DFT results

Calculations on rhombohedral AgK2Cs3Sb2 (space group No. 166) (-4.5% biaxial strain in the (0001) plane) with PET-OMAD-S (machine-learned potential) (remark: without LO-TO splitting) yield an ω_max(Γ) of 170 1/cm.
Calculations on triclinic Mo2W8NbTa (space group No. 2) with BEEF-vdW yield a density of electronic states g(E) within roughly 0.4 eV on either side of the Fermi level of 0.424 states/eV per atom and an enthalpy of mixing ΔH_mix from the C2/m end members NbW4Mo and TaW4Mo of 0.027 meV/atom.
Calculations on rhombohedral Ga4InP3As2 (space group No. 160) (at 1.5 GPa) with SevenNet-0 (machine-learned potential) yield a min. optical phonon freq. at Γ (imag. as negative) of 39.50 1/cm.
With HSE06 hybrid DFT, we obtain for tetragonal Mg4Ag3RbSb4 (space group No. 107) a density of electronic states g(E) within roughly 0.4 eV on either side of the Fermi level of 0.167 states/eV per atom.
With HSE06 hybrid DFT, we obtain for SnPb3Se3Te (space group R3m) a calculated density of 6.810 g/cm³, a mean NN distance of 2.843 Å, a unit cell dimension a of 10.49 Å, a cell parameter along the c axis of 8.486 Å and an average of the 3 shortest interatomic distances from the Sn site of 2.902 Å.
With HSE06 hybrid DFT, we obtain for tetragonal SnRuLu (space group No. 129) a ΔH_f of -0.68 eV per atom.
With DFT (PBEsol), we obtain for tetragonal InK2F5 (space group No. 123) (remark: doubtful) a reciprocal of the direction-averaged inverse hole effective mass of 3.752 m0.
With revTPSS, we obtain for tetragonal RhRuBa2Ge2 (space group No. 115) a V/N of 24.8 Å3/atom.